{"compound": "Ruddlesden-Popper Ba2ZrO4", "method": "r²SCAN", "average Ba Bader charge [e]": 1.54, "average Zr Bader charge [e]": 2.61, "average O Bader charge [e]": -1.42}